Computed values

MACE-MPA-0 (machine-learned potential) run on Ba2LaTi3O8 (P4/mmm) finished: mean atomic volume = 14 Å3/atom
PBEsol run on MgZnO₂ (R3̄m), -2% axial strain in the [0001] direction finished: mean atomic volume = 9 Å3/atom